When an O atom (bonded to 2 In and 1 Zn at 1.91 to 2.12 Å) in amorphous indium zinc oxide with an atomic In:Zn ratio of 2:1 (sample 1, generated by quenching, no defect introduced) is calculated with r2SCAN with semicore states (remark: such values missed their lab check; a learned potential made the glass), the oxygen-17 quadrupolar coupling C_Q is 4.51 MHz. We ran HSE06 on r2SCAN geometries on an O atom (bonded to 2 In and 1 Ga; to 3 In and 1 Ga without the defect; 2.41 Å from the defect) at an O vacancy (charge +2; the missing O was bonded to 2 In and 1 Ga; nearest metals Ga at 2.5 Å, In at 2.5 Å, In at 2.6 Å, Ga at 2.7 Å and In at 3.4 Å) in amorphous indium gallium oxide with an atomic In:Ga ratio of 1:1 (remark: such values missed their lab check; a learned potential made the glass) and found that its oxygen-17 quadrupolar coupling C_Q is 5.44 MHz. When an O atom (bonded to 1 Ga and 3 Zn at 1.97 to 2.11 Å) in a-InGaZnO (In:Ga:Zn = 4:2:3) (sample 5, generated by quenching, no defect introduced) is calculated with DFT-r2SCAN (remark: such values missed their lab check; a learned potential made the glass), the oxygen-17 quadrupolar coupling C_Q is 4.35 MHz and the electric field gradient asymmetry parameter is 0.21. When an O atom (of a hydroxyl; neighbours Ga at 1.90 Å (which has 4 O), Zn at 2.07 Å (5 O); H at 0.978 Å; 0.98 Å from the defect) at interstitial H (charge +1; as a hydroxyl; nearest metals Ga at 2.4 Å, Zn at 2.6 Å, Zn at 2.8 Å, Ga at 2.8 Å and In at 3.0 Å) in amorphous In-Ga-Zn oxide (In:Ga:Zn = 1:1:2) is calculated with LAK on r2SCAN geometries (remark: such values missed their lab check; a learned potential made the glass), the oxygen-17 quadrupolar coupling C_Q is -5.87 MHz and the electric field gradient asymmetry parameter is 0.73.